orthorhombic Zr₃SiN (space group Cmcm, no. 63), Ge_Si, sublattice concentration 1/6; r²SCAN+SOC; electronic DOS in a window of about ±0.4 eV centered on the Fermi energy 0.445 states/eV per atom
monoclinic ordered Cd₀.₇₅Zn₀.₂₅S (space group Pm, no. 6), neutral Cuᵢ, 32 atoms per supercell; hybrid DFT (HSE06); calculated max. energy gap near E_F 1.900 eV; calculated E_LUMO − E_HOMO 0.000 eV
tetragonal barium ruthenium rhodium phosphide (BaRuRhP₂) (space group I-4m2, no. 119), neutral V_Ru, 25 atoms per supercell; SOGGA; electronic DOS in a window of about ±0.4 eV centered on the Fermi energy 0.444 states/eV per atom
monoclinic samarium orthotantalate (SmTaO₄) (space group P2/c, no. 13); PBE0-1/3; calculated E_LUMO − E_HOMO 6.704 eV; maximum spin magnetic moment on a single atom 4.897 Bohr magnetons